Calculated properties

HSE06 run on an O vacancy with 2 N in place of 2 O beside it near the interface of amorphous Al2O3 on amorphous In3GaZn2O8, 0.4 Å into the amorphous In3GaZn2O8 from interface 1 (remark: one site in one model; involves a charge at which two N have bonded as N2 or its anion) finished: net spin moment (charge state +6) = 0.00 μB
HSE06 on r2SCAN geometries run on a-InGaZnO (In:Ga:Zn = 1:3:2), Zn atom (bonded to 4 O; 3.90 Å from the defect) at an O vacancy with one H 3.9 Å away (charge -1; as H on metal; the missing O was bonded to 1 Ga and 3 Zn; the metals nearest to the vacant site are Ga at 1.6 Å, Zn at 1.6 Å, Ga at 2.0 Å, Ga at 3.2 Å and Ga at 3.3 Å) (remark: such values missed their lab check; a learned potential made the glass; it may ionize in a larger cell; metals trap two of the electrons, and in HSE06 such forms are almost never as stable as charge +1) finished: quadrupole coupling C_Q of ⁶⁷Zn = 24.9 MHz
optB86b-vdW on r2SCAN geometries run on hexagonal MoC (molybdenum monocarbide) in P6̄m2, point defect Ni_C (remark: not checked against measurements) finished: solution energy (against bulk Ni and diamond) = 4.62 eV
PBEsol run on OH-terminated α-cristobalite SiO₂(101) with 4.9 single Si-OH groups per nm², band of the C-C stretch of CH2 bonded to two C (mixed with the bend of CH bonded to two C and Ru; one mode per cell) at the reacting site after the step Ru(chd)(CO)3 → Ru(chd)(CO)2* + CO (chd = 1,3-cyclohexadiene), computational cell 1.6 nm² in area (remark: the product may have lower forms) finished: mean length of the stretching bonds = 1.524 Å
G0W0@ωB97X-D3(BJ)//ωB97X-D3(BJ) run on gaseous SnMe2(SiH3), name: dimethyl(silyl)tin (remark: not checked against measurements) finished: binding energy of occupied level 13 (counted from the highest, with levels of like energy grouped) = 22.3 eV
r2SCAN run on amorphous In-Zn-O with In:Zn = 1:5, 12 In atoms, defect-free quenched configuration #4 (remark: not checked against measurements; a learned potential made the glass) finished: mean initial-state In 1s binding-energy shift (of the 10 bonded to 5 O, relative to the mean of all) = 0.05 eV
ωB97X-D3(BJ) run on gaseous Ru(CH3)2F3 finished: dipole moment = 4.27 D
LC-ωPBE-D3(BJ)/SMD//B3LYP-D4 run on the aqueous cleavage of the Si-H bond of Si(OH)-H on an edge of a ten-atom cage cut from silicon and capped with H, as on a (100) face (a cluster model of silicon) by F⁻ with NH4⁺, 3 further explicit waters, etchant at 1 mol/L, its parts already together, associative path (remark: this method missed its lab check; the change with temperature is unreliable) finished: log10 of the Eyring rate per bond in s⁻¹ (80 °C, 1 mol/L of preassociated etchant) = -0.3
rev-vdW-DF2 run on the reaction 3 MoO2Br2(g) + 8 NH3(g) → MoN(s) + 2 MoOBr3(g) + 8 H2(g) + 7/2 N2(g) + 4 H2O(g) (remark: this method missed its lab check, putting depositions too far uphill) finished: electronic reaction energy = 6.12 eV, reaction free energy with each gas at 1 bar (200 °C) = 0.58 eV, reaction free energy with each gas at 1 bar (300 °C) = -0.22 eV, reaction free energy with each gas at 1 bar (400 °C) = -1.04 eV
HISS run on monoclinic InGaZnO₄ (IGZO) in P2/m, Sn_In–V_Zn, cation-ordered structure, In site coordinated by 6 O, average distance 2.19 Å, total magnetic moment 1 μB for q = 0 and 0 μB for q = -1 (remark: one charge is never the lowest (negative U); such values missed their lab check) finished: emission width at 0 K (electron capture at charge 0) = 0.50 eV
PBEsol run on perovskite (SrTiO₃)_8 containing 1 Sr-site Na and 1 Ti-site Nb, single SQS supercell, relaxed to zero stress, Cm symmetry, pseudocubic lattice with a ≤ b ≤ c, monodomain at 0 K, strain clamped (remark: the same calculation in r2SCAN+rVV10 missed its lab check; a very soft mode makes the permittivity uncertain along one axis; the cell is polar, so this may be a frozen ferroelectric's response; omits the quantum motion that keeps real SrTiO3 non-polar) finished: mean static permittivity = 138, static permittivity along a = 106, static permittivity along b = 154, static permittivity along c = 154
r2SCAN with half a core hole run on amorphous In-Ga-O with In:Ga = 1:2, O atom (neighbours Ga at 1.88 Å (which has 4 O), Ga at 2.01 Å (5 O), In at 2.16 Å (5 O), In at 2.45 Å (5 O); 1.63 Å from the defect) at an O vacancy (charge +2; the missing O was bonded to 2 In and 1 Ga; nearest metals In at 2.1 Å, Ga at 2.2 Å, In at 2.5 Å, In at 2.9 Å and In at 3.1 Å) (remark: such values missed their lab check; a learned potential made the glass; includes a lasting rearrangement of the glass) finished: shift of the onset of the O K-edge absorption (relative to the same atom without the defect) = 0.45 eV, shift of the centroid of the O K-edge absorption (relative to the same atom without the defect) = -0.19 eV